Simulation summary

WC predicts that GeMg$_2$N$_4$Si [#7] (remark: doubtful: it includes the strain energy of another functional's geometry) has an energy of formation of -0.95 eV per atom.
SevenNet-l3i5 (machine-learned potential) gives La2YH6F3 [R-3m] an energy of formation of -1.70 eV per atom.
SevenNet-l3i5 (machine-learned potential) predicts that MgO$_4$Zn$_3$ [#38] has an energy of formation of -1.73 eV per atom.
r²SCAN gives cobalt distannide [#140] an energy of formation of 0.11 eV per atom.
r²SCAN gives Al$_2$Mg$_2$N$_8$Si$_3$Zn [#6] (remark: doubtful: it includes the strain energy of another functional's geometry) an energy of formation of -1.24 eV per atom.
r²SCAN gives InLa$_2$Ni$_2$ [#127] an energy of formation of -0.44 eV per atom.
rev-vdW-DF2 predicts that rock-salt lutetium nitride (remark: doubtful: it includes the strain energy of another functional's geometry) has an energy of formation of -2.10 eV per atom. Measurements on LuN (Fm-3m) find a formation enthalpy of -339 kJ/mol (rock salt).
RPBE+D3 gives a nanosheet of indium monotelluride [#160] (1 ML) an energy of formation of -0.33 eV per atom.
DFT-LDA gives YScTa2O8 [P2] an energy of formation of -3.61 eV per atom.
PBE+D3(BJ) gives S$_2$Se$_4$Sn$_3$ [#8] an energy of formation of -0.41 eV per atom.
SevenNet-l3i5 (machine-learned potential) predicts that AsIn$_3$Sb$_2$ [#156] has an energy of formation of -0.14 eV per atom.
PBE+D3 gives AsGa$_3$PSb [#8] (remark: doubtful: it includes the strain energy of another functional's geometry) an energy of formation of -0.27 eV per atom.